## AgGePS [Pca21, #29]
r2SCAN meta-GGA results
bulk modulus B: 65 GPa